First-principles data

We ran HSE06 on r2SCAN geometries on Cl_S at the ISF on the (111) plane in zinc(II) sulfide (ZnS) (space group F-43m) (defect charge of +1) (remark: not checked against measurements) and found that its dopant segregation energy at the site closest to the fault plane, taken from the side of the polar fault with the lower dopant energy, negative values meaning segregation is favored is 0.005 eV and its minimum segregation energy over sites near the planar fault, for the side of the polar fault on which the defect has the lower energy, negative if bound to the fault is -0.011 eV.

We ran LDA on (Ca, Sn)-codoped w-AlN with Ca on 25% and Sn on 25% of cation sites (stress-free, Al₂₄Ca₁₂Sn₁₂N₄₈ SQS supercell, one configuration, monodomain) (remark: the same calculation in r2SCAN+rVV10 missed its lab check; the gap is narrow, which makes responses unsure) and found that its piezoelectric coefficient d33 is 14.0 pm/V, its piezoelectric coefficient d31 is -6.1 pm/V, its piezoelectric coefficient d15 is -6.5 pm/V and its d33,f (clamped film, along c) is 8.11 pm/V.

When interstitial O in InAl3P4 (space group P-43m) (an ordered alloy) is calculated with HSE06 (remark: this charge state isn't settled), the closest oxygen–phosphorus distance, charge state +2 is 1.66 Å, the closest oxygen–phosphorus distance, charge state 0 is 1.60 Å and the closest oxygen–aluminum distance, charge state -2 is 1.87 Å.

We ran r2SCAN on HSE06 geometries on C on O's site next to Ga on Hf's site in HfZrO4 (space group Pc) (polar orthorhombic phase, Hf and Zr in alternate (001) planes, charge 0, spin 1/2, on the O site with 2 Hf and 1 Zr at a mean 2.11 Å, about C1 symmetry, nucleus: Zr with 7 O at 2.03 to 2.83 Å and 1 C at 2.31 Å, 2.31 Å from the atom with the most spin) (remark: this charge is never the stable one) and found that its ⁹¹Zr quadrupole coupling constant C_Q is 23.1 MHz and its site spin magnetisation (Voronoi-cell integration) is -0.004 electrons.

When a selenium substitutional on oxygen in monoclinic hafnium dioxide (charge -1, spin 1/2, on the O site with 3 Hf at a mean 2.08 Å, about C1 symmetry, nucleus: Hf with 6 O at 2.13 to 2.25 Å and 1 Se at 2.47 Å, with the most spin) is calculated with HSE06 (remark: hardly checked against measurements for such a metal; the orbital term is left out, and may be large; the isotropic part lacks core polarization), the principal component of A(¹⁷⁷Hf) with the smallest absolute value is -14.1 MHz, the hafnium-177 hyperfine interaction tensor eigenvalue with the middle absolute value is -26.0 MHz and the ¹⁷⁷Hf principal hyperfine coupling constant (largest in magnitude) is -39.8 MHz.

We ran HSE06 on oxygen vacancy point defect in non-crystalline InGaZnO₄ (O site with 1 Ga + 2 Zn neighbours, averaged over 4 sites) (remark: a learned potential made the glass; not checked against measurements) and found that its E_a,min (single vacancy hop, q = +2) is 0.97 eV.

When the ligand transfer F* + Ga(NMe2)3 → NMe2* + GaF(NMe2)2, which hands NMe2 to a top Si atom (originally bonded to 3 N and 1 F) on β-Si3N4(0001) with 6.0 F and 6.0 NH per nm² (1.50 nm² cell) is calculated with HSE06-D3(BJ)//r2SCAN+rVV10 (remark: r2SCAN+rVV10 missed its lab check on barriers), the activation energy from the adsorbed state is 1.17 eV, the ΔE_TS (relative to the separated reactants) is 0.43 eV, the reverse barrier height referenced to the adsorbed products is 0.81 eV and the overall barrier height with desorption, max(E_j − E_i) for state j after state i is 1.17 eV.

We ran r²SCAN on a zinc substitutional on copper in cuprite dicopper oxide (defect charge of -1) (remark: such values missed their lab check, which had only other elements) and found that its initial-state ΔBE(Cu 2p) vs. defect-free crystal (single atom at r = 2.5 Å from defect center) is -0.57 eV, its Cu 2p BE(defective) − BE(pristine), initial state only, 2-atom mean for the lower-valued of 2 kinds of site at 2.7 Å from the defect centre is -0.56 eV, its copper 2p initial-state chemical shift in binding energy, referenced to the perfect lattice and averaged over the 2 atoms in the higher-valued of 2 distinct sets lying 2.7 Å from the centre of the defect is -0.45 eV, its initial-state contribution to the Cu 2p XPS binding-energy shift from the pristine crystal, averaged over 2 atoms 3.1 Å from the defect centre is -0.51 eV, its initial-state ΔBE(Cu 2p) vs. defect-free crystal (single atom at r = 3.4 Å from defect center) is -0.55 eV and its initial-state contribution to the Cu 2p XPS binding-energy shift from the pristine crystal, averaged over 2 atoms 3.5 Å from the defect centre is -0.48 eV.

When one impact of a neutral 15 eV Ar atom on amorphous SiO₂ with Si-CH₃ at a density of 4.1 nm⁻² (incident along the normal, on a line that passes 0.98 Å from H 1.2 Å above the top and 1.54 Å from H 1.4 Å above the top, slab at 0 K) is calculated with r2SCAN molecular dynamics (remark: not checked against measurements; a longer run might end differently; one trajectory, not a mean; a learned potential made the glass), the relaxed retained-Ar depth below the host's top atom, negative above it is 0.5 Å, the distance from the Ar that stays to the nearest H atom (after relaxing) is 3.26 Å, the number of the slab's bonds left broken between the atoms that remain, after relaxing is 0.00 and the number of new slab bonds among the atoms that stay, after relaxing is 0.00.

We ran rev-vdW-DF2 on r2SCAN+rVV10 geometries on single Sb atom on freestanding 1T-ZrS₂ monolayer with one S vacancy in the top S layer (remark: the same calculation in r2SCAN+rVV10 missed its lab check; may not be converged) and found that its relative energy of the pass-through transition state (zero: adatom on pristine sheet) is 1.31 eV.

When an ordered monolayer of the phosphonic acid C7H9O3P (R-PO(OH)2 → RPO3H* + ½ H2, R = benzyl) on Au(111) (clean surface) (4.58 molecules/nm², 2 per cell) is calculated with rev-vdW-DF2 (remark: this kind of calculation missed its lab check; such changes were mostly too negative; without the herringbone reconstruction), the work function change upon coating is -0.29 eV.

When an ordered monolayer of the amine C6H7N (R-NH2 → RNH2*, R = phenyl) on pristine Ta-terminated θ-TaN (0001) surface (3.84 molecules/nm², 2 per cell) is calculated with r2SCAN+rVV10 on rev-vdW-DF2 geometries (remark: this kind of calculation missed its lab check; such changes were mostly too negative; a ring has leant over, and binds through its carbons), the work function change upon coating is -2.53 eV.

When a cobalt substitutional on lanthanum in A-lanthanum(III) oxide (charge -2, spin 1, about C1 symmetry, nucleus: La with 7 O at 2.33 to 2.99 Å, 3.43 Å from the atom with the most spin, mean of 2 alike) is calculated with HSE06, the site spin magnetisation (Voronoi-cell integration) is -0.005 electrons and the d-orbital spin population in the atom's PAW sphere is -0.002 electrons.

We ran harmonic transition-state theory on RPBE//rev-vdW-DF2 on the reaction Co(Me-amd)2* → Co(CH3NC(CH2)NCH3)(Me-amd)* + H* on Si-terminated CoSi2(111) precovered with 2.0 Me-amd per nm² (1.49 nm² cell, Me-amd: N,N'-dimethylacetamidinate) (remark: the layer rearranges into a higher form than its reference, and a lower one may exist; may be too fast, as any rise to the separated fragments isn't counted; the reactant is unbound in this method, so this means little) and found that its log10(k_f/s⁻¹) at 200 °C is 2.3, its log10(k_f/s⁻¹) at 300 °C is 4.2 and its log10(k_f/s⁻¹) at 400 °C is 5.5.

When the elementary step Si₃H₈* → SiH₃SiH₂SiH₂* + H* on the Si termination of tetragonal WSi₂(112) at 12.9 nm⁻² O precoverage (periodic surface cell of 1.24 square nanometres) is calculated with r2SCAN+rVV10//rev-vdW-DF2 (remark: the same calculation in rev-vdW-DF2 missed its lab check on clean surfaces' barriers; the surface itself rearranges; may include a further rebuilding of the surface; it binds differently on the clean surface), the coverage-induced shift of the transition-state energy from its clean-surface value, both relative to the gas phase is 0.65 eV.

When a Cl atom (in Cl2MoO; bonded to Mo) of the adsorbed product of the step MoO2Cl2 → MoOCl2* + O* on adsorbate-free Ir (111) facet (surface concentration Γ = 0.98 nm⁻²) is calculated with r2SCAN+rVV10 (remark: the product may have lower forms), the internuclear distance of the chlorine-molybdenum bond is 2.26 Å and the vertical distance above the highest heavy atom of the adsorbate-free surface is 3.8 Å.